Simulation summary

β-Si3N4(0001) with 6.0 NH2 and 6.0 NH per nm², Si atom (in a molecule with no bond to the surface; bonded to 3 O and C) of intact adsorbed (3-aminopropyl)triethoxysilane, coverage 0.67 per nm² by HSE06 ΔSCF on r²SCAN+rVV10 geometries (remark: not checked against measurements) => core-level Si 2p3/2 binding-energy shift (relative to Si bonded to 3 O and C in gaseous APTES) -0.57 eV
(0001) face of low quartz (α-SiO$_2$), terminated by geminal silanols at 9.7 per nm², Si atom (bonded to 2 F, and to O of the surface) of intact adsorbed SiF2, surface concentration Γ = 0.70 nm⁻² by PBEsol ΔSCF on r²SCAN+rVV10 geometries (remark: not checked against measurements) => Si 2p3/2 core-level shift with respect to Si bound to 2 F atoms in gaseous SiF$_2$ -2.23 eV
bare (100) face of TiN, Si atom (in C3H9Si; bonded to 3 C, and to N of the surface) of the adsorbed product of the step SiMe3(NHSiMe3) → SiMe3* + NHSiMe3*, surface concentration Γ = 0.86 nm⁻² by PBEsol ΔSCF on r²SCAN+rVV10 geometries (remark: not checked against measurements; the program warned about the relaxation's electronic state; the product may have lower forms; the hole is probably overscreened in this small cell) => core-level Si 2p3/2 binding-energy shift (relative to Si bonded to N and 3 C in gaseous SiMe3(NHSiMe3), after adding the adsorbate-free surface's work function) -1.45 eV
4H-SiC(0001) with a monolayer of OH (one on each top Si site), Si atom (in SiH3; bonded to 3 H, and to O of the surface) of the adsorbed product of the step O-H* + SiH3(NiPr2) → O-SiH3* + HNiPr2, surface concentration Γ = 1.02 nm⁻² by HSE06 ΔSCF on r²SCAN+rVV10 geometries (remark: not checked against measurements; an idealized termination; the product may have lower forms) => Si 2p3/2 BE shift from the gas-phase SiH$_3$(NiPr$_2$) value for Si with bonds to 3 H and N -0.11 eV